{"compound": "SrCuRhSb2", "space_group": "P4/nmm", "system": "(100) surface, 9.1 Å film", "method": "DFT-r2SCAN", "average nearest-neighbor distance [Å]": 2.713, "extent of the slab's atomic coordinates along the surface normal [Å]": 7.373, "shortest nearest-neighbor distance [Å]": 2.549}
{"compound": "Fe3Al(0001) slab", "space_group": "P63/mmc", "system": "10.3 Å thick film", "method": "DFT-r2SCAN", "surface formation energy [J m⁻²]": 2.07}
{"compound": "FeCo2", "space_group": "P-3m1", "system": "(10-10) surface, 10.2 Å film", "method": "DFT (LDA)", "density of states N(E) averaged over approximately EF ± 0.2 eV [states/eV per atom]": 1.144, "DOS spin polarization near EF [%]": -70.84, "maximum atom-resolved spin moment [Bohr magnetons]": 2.747}
{"compound": "LaScBi2O6", "space_group": "R3", "system": "Sn substituting for Bi (site 2 of 2), 1 in 6", "method": "DFT-r2SCAN", "calculated largest eigenvalue gap in the neighborhood of the Fermi level [eV]": 1.525, "calculated energy separation between the highest filled and lowest empty states [eV]": 1.025}
{"compound": "SiTe", "space_group": "C2", "system": "2D sheet, number of layers: 1", "method": "r²SCAN+rVV10", "electron affinity (EA) [eV]": 3.61}
{"compound": "Cd12Hg4PS15", "space_group": "Imm2", "method": "DFT-PBEsol", "remark": "doubtful", "maximum atom-resolved spin moment [Bohr magnetons]": 0.103}
{"compound": "Ru2CoAl3(101) slab", "space_group": "P4/mmm", "system": "5.6 Å thick film", "method": "mTASK", "remark": "doubtful: the cells may be in different spin or electronic states, so their differences needn't come from the stated change", "WF [eV]": 3.59}
{"compound": "Ga4Al2PAs5", "space_group": "P1", "system": "neutral Al vacancy (site 1 of 2), 24-site supercell, all Δμ = 0 relative to the elemental phases", "method": "DFT-HSE06", "remark": "doubtful: it includes the strain energy of another functional's geometry", "E_form [eV]": 4.70}